First-principles data

Q: What does r2SCAN+U give for SnFeBa2O6 [Fm-3m, cubic]?
A: The unscreened plasma energy of free electrons is 1.73 eV, the lowest plasmon is 1.89 eV, the width of clear window above plasmon is 0.00 eV, the sunlight absorbed by an opaque piece is 73 %, the daylight through a 10 nm film is 94 % and the mean interband ε2 from 800 to 2500 nm is 8.3.

Q: What does r²SCAN give for Ga3InPt4Sr2 [P-4m2, tetragonal]?
A: The unscreened plasma energy of free electrons is 4.79 eV, the least unscreened plasma energy over polarisations is 3.48 eV, the lowest plasmon is 12.41 eV, the plasmonic quality −ε1/ε2 at 633 nm is 0.69, the sunlight absorbed by an opaque piece is 33 % and the daylight through a 10 nm film is 33 %.

Task: estimate the r²SCAN result for Zn3Pd2Sr3 [Cmcm, orthorhombic].
Answer: unscreened plasma energy of free electrons 3.18 eV, least unscreened plasma energy over polarisations 2.31 eV, lowest plasmon 6.46 eV, plasmonic quality −ε1/ε2 at 633 nm 0.52, sunlight absorbed by an opaque piece 35 % and daylight through a 10 nm film 34 %

Q: What does r²SCAN give for Ga9Cu2Sc3 [Immm, orthorhombic]?
A: The unscreened plasma energy of free electrons is 3.80 eV, the least unscreened plasma energy over polarisations is 3.24 eV, the lowest plasmon is 14.81 eV, the sunlight absorbed by an opaque piece is 38 %, the daylight through a 10 nm film is 15 % and the width of hyperbolic range is 0.00 eV.

Q: What does r²SCAN give for PdMoZrHf [F-43m, cubic]?
A: The unscreened plasma energy of free electrons is 3.72 eV, the lowest plasmon is 10.93 eV, the plasmonic quality −ε1/ε2 at 633 nm is 0.27, the sunlight absorbed by an opaque piece is 36 %, the daylight through a 10 nm film is 22 % and the mean interband ε2 from 800 to 2500 nm is 63.

Q: What does r²SCAN give for Ca3Pd3Zn [Cmcm]?
A: The unscreened plasma energy of free electrons is 3.76 eV, the least unscreened plasma energy over polarisations is 3.40 eV, the lowest plasmon is 9.47 eV, the plasmonic quality −ε1/ε2 at 633 nm is 0.72, the sunlight absorbed by an opaque piece is 37 % and the daylight through a 10 nm film is 45 %.

Task: estimate the r²SCAN result for Pt2NiSc3 [P-3m1, trigonal].
Answer: unscreened plasma energy of free electrons 5.52 eV, least unscreened plasma energy over polarisations 5.46 eV, lowest plasmon 12.52 eV, plasmonic quality −ε1/ε2 at 633 nm 0.63, sunlight absorbed by an opaque piece 37 % and daylight through a 10 nm film 53 %

Q: What does r²SCAN give for PtCoLa2N [P4/mmm, tetragonal]?
A: The unscreened plasma energy of free electrons is 3.47 eV, the lowest plasmon is 10.60 eV, the sunlight absorbed by an opaque piece is 48 %, the daylight through a 10 nm film is 32 % and the mean interband ε2 from 800 to 2500 nm is 28.

Task: estimate the r²SCAN result for RhNbAs [Pnma, orthorhombic].
Answer: unscreened plasma energy of free electrons 2.82 eV, least unscreened plasma energy over polarisations 2.74 eV, lowest plasmon 22.05 eV, sunlight absorbed by an opaque piece 46 %, daylight through a 10 nm film 19 % and width of hyperbolic range 0.00 eV

Q: What does r²SCAN give for GaMnV2 [Immm, orthorhombic]?
A: The unscreened plasma energy of free electrons is 3.30 eV, the least unscreened plasma energy over polarisations is 2.40 eV, the lowest plasmon is 18.11 eV, the sunlight absorbed by an opaque piece is 46 %, the daylight through a 10 nm film is 16 % and the width of hyperbolic range is 0.00 eV.

Q: What does r²SCAN give for Cu2AuZn5 [Fmmm]?
A: The unscreened plasma energy of free electrons is 8.65 eV, the least unscreened plasma energy over polarisations is 8.58 eV, the lowest plasmon is 11.79 eV, the plasmonic quality −ε1/ε2 at 633 nm is 0.93, the sunlight absorbed by an opaque piece is 21 % and the daylight through a 10 nm film is 22 %.

Task: estimate the r²SCAN result for Fe4Hf3Sc [R-3m, rhombohedral].
Answer: unscreened plasma energy of free electrons 4.53 eV, lowest plasmon 15.93 eV, sunlight absorbed by an opaque piece 48 %, daylight through a 10 nm film 22 %, width of hyperbolic range 0.00 eV and mean interband ε2 from 800 to 2500 nm 9.9

Q: What does r²SCAN give for InZnY [Imm2, orthorhombic]?
A: The unscreened plasma energy of free electrons is 3.23 eV, the least unscreened plasma energy over polarisations is 2.49 eV, the lowest plasmon is 12.71 eV, the sunlight absorbed by an opaque piece is 46 %, the daylight through a 10 nm film is 28 % and the width of hyperbolic range is 0.00 eV.

Task: estimate the r²SCAN result for RuSbTe [Pmn21, orthorhombic].
Answer: unscreened plasma energy of free electrons 2.82 eV, least unscreened plasma energy over polarisations 2.32 eV, lowest plasmon 19.16 eV, sunlight absorbed by an opaque piece 57 %, daylight through a 10 nm film 27 % and width of hyperbolic range 0.00 eV

Task: estimate the r²SCAN result for HfCo2Ir [P4/mmm].
Answer: unscreened plasma energy of free electrons 3.39 eV, least unscreened plasma energy over polarisations 1.84 eV, lowest plasmon 16.36 eV, sunlight absorbed by an opaque piece 43 %, daylight through a 10 nm film 13 % and width of hyperbolic range 0.00 eV

Task: estimate the r²SCAN result for In4AgRh3 [R-3m, rhombohedral].
Answer: unscreened plasma energy of free electrons 4.35 eV, least unscreened plasma energy over polarisations 2.82 eV, lowest plasmon 11.71 eV, plasmonic quality −ε1/ε2 at 633 nm 0.27, sunlight absorbed by an opaque piece 41 % and daylight through a 10 nm film 42 %

Task: estimate the r²SCAN result for SnPtHo [P-62m, hexagonal].
Answer: unscreened plasma energy of free electrons 3.01 eV, least unscreened plasma energy over polarisations 2.34 eV, lowest plasmon 14.79 eV, sunlight absorbed by an opaque piece 49 %, daylight through a 10 nm film 24 % and width of hyperbolic range 0.02 eV

Q: What does r²SCAN give for Ag3F2 [I4/mmm, tetragonal]?
A: The unscreened plasma energy of free electrons is 3.79 eV, the least unscreened plasma energy over polarisations is 1.56 eV, the lowest plasmon is 1.89 eV, the interband onset is 2.27 eV, the width of clear window above plasmon is 0.39 eV and the sunlight absorbed by an opaque piece is 56 %.

Task: estimate the r²SCAN result for Ru3Ti2Hf [P4/mmm, tetragonal].
Answer: unscreened plasma energy of free electrons 4.40 eV, lowest plasmon 10.59 eV, sunlight absorbed by an opaque piece 45 %, daylight through a 10 nm film 12 %, width of hyperbolic range 0.00 eV and mean interband ε2 from 800 to 2500 nm 19

Task: estimate the r²SCAN result for PtCo7 [Fm-3m, cubic].
Answer: unscreened plasma energy of free electrons 6.07 eV, plasmonic quality −ε1/ε2 at 633 nm 0.43, sunlight absorbed by an opaque piece 29 %, daylight through a 10 nm film 21 % and mean interband ε2 from 800 to 2500 nm 53

Q: What does r²SCAN give for Y4Au9Al13 [P-6m2]?
A: The unscreened plasma energy of free electrons is 3.79 eV, the least unscreened plasma energy over polarisations is 3.08 eV, the lowest plasmon is 14.68 eV, the plasmonic quality −ε1/ε2 at 633 nm is 0.17, the sunlight absorbed by an opaque piece is 38 % and the daylight through a 10 nm film is 29 %.

Task: estimate the r²SCAN result for AlSc6As2Se3 [C2/m, monoclinic].
Answer: unscreened plasma energy of free electrons 3.15 eV, least unscreened plasma energy over polarisations 2.94 eV, lowest plasmon 17.62 eV, sunlight absorbed by an opaque piece 57 %, daylight through a 10 nm film 45 % and width of hyperbolic range 0.00 eV

Q: What does r²SCAN give for PdRhZr4 [P4/mcc, tetragonal]?
A: The unscreened plasma energy of free electrons is 2.71 eV, the least unscreened plasma energy over polarisations is 2.59 eV, the lowest plasmon is 13.27 eV, the plasmonic quality −ε1/ε2 at 633 nm is 0.23, the sunlight absorbed by an opaque piece is 36 % and the daylight through a 10 nm film is 21 %.

Q: What does r²SCAN give for PdPtAuIn [F-43m]?
A: The unscreened plasma energy of free electrons is 7.16 eV, the plasmonic quality −ε1/ε2 at 633 nm is 0.64, the sunlight absorbed by an opaque piece is 31 %, the daylight through a 10 nm film is 38 % and the mean interband ε2 from 800 to 2500 nm is 17.

Task: estimate the r²SCAN result for RuMnLaGe2 [I-4m2, tetragonal].
Answer: unscreened plasma energy of free electrons 3.23 eV, least unscreened plasma energy over polarisations 2.98 eV, lowest plasmon 15.25 eV, sunlight absorbed by an opaque piece 50 %, daylight through a 10 nm film 26 % and width of hyperbolic range 0.00 eV

Q: What does r²SCAN give for MnSc2GeC [P4/mmm, tetragonal]?
A: The unscreened plasma energy of free electrons is 1.75 eV, the lowest plasmon is 15.18 eV, the sunlight absorbed by an opaque piece is 50 %, the daylight through a 10 nm film is 30 % and the mean interband ε2 from 800 to 2500 nm is 31.

Task: estimate the r²SCAN result for Pd3La2Ge3 [Pmmn, orthorhombic].
Answer: unscreened plasma energy of free electrons 3.60 eV, least unscreened plasma energy over polarisations 2.80 eV, lowest plasmon 12.99 eV, sunlight absorbed by an opaque piece 47 %, daylight through a 10 nm film 41 % and width of hyperbolic range 0.00 eV

Task: estimate the r²SCAN result for ScAg5Zn2 [Amm2].
Answer: unscreened plasma energy of free electrons 4.05 eV, lowest plasmon 9.20 eV, plasmonic quality −ε1/ε2 at 633 nm 0.58, sunlight absorbed by an opaque piece 32 %, daylight through a 10 nm film 29 % and width of hyperbolic range 0.00 eV

Q: What does r²SCAN give for YRh3Ge2 [P6/mmm]?
A: The unscreened plasma energy of free electrons is 5.14 eV, the least unscreened plasma energy over polarisations is 2.69 eV, the lowest plasmon is 18.25 eV, the plasmonic quality −ε1/ε2 at 633 nm is 0.27, the sunlight absorbed by an opaque piece is 39 % and the daylight through a 10 nm film is 33 %.

Task: estimate the r²SCAN result for Sn3Rh6SrSi [P-6m2, hexagonal].
Answer: unscreened plasma energy of free electrons 3.19 eV, least unscreened plasma energy over polarisations 2.97 eV, lowest plasmon 15.74 eV, plasmonic quality −ε1/ε2 at 633 nm 0.06, sunlight absorbed by an opaque piece 43 % and daylight through a 10 nm film 24 %

Task: estimate the r²SCAN result for La2Pd3ZnAl4 [P-4m2].
Answer: unscreened plasma energy of free electrons 4.14 eV, least unscreened plasma energy over polarisations 3.19 eV, lowest plasmon 12.58 eV, plasmonic quality −ε1/ε2 at 633 nm 0.57, sunlight absorbed by an opaque piece 36 % and daylight through a 10 nm film 34 %

Task: estimate the r²SCAN result for AgOsLa2C [P4/mmm, tetragonal].
Answer: unscreened plasma energy of free electrons 4.24 eV, least unscreened plasma energy over polarisations 3.68 eV, lowest plasmon 8.22 eV, plasmonic quality −ε1/ε2 at 633 nm 0.29, sunlight absorbed by an opaque piece 47 % and daylight through a 10 nm film 34 %